DFT results

Within LDA (VWN), the (010) facet of InI (indium(I) iodide) (No. 63) (12.4 Å thick) (remark: doubtful: it includes the strain energy of another functional's geometry) is found to have a surface formation energy of 0.16 J m⁻².
Within PBE, TiSiC2 (P3m1) is found to have a bulk modulus B of 180 GPa.
Within PBEsol, a neutral Si interstitial (Si(i)) in ordered Ge0.375Si0.625 (No. 38) (32-atom simulation cell, +4.5% equibiaxial strain parallel to (001)) is found to have a maximum change in position of a host atom of 0.093 Å.
Within PBEsol, MgAl7P8 (Fmm2) (close pair) (remark: doubtful) is found to have an energy change ΔE on forming the pair from isolated defects of 0.050 eV.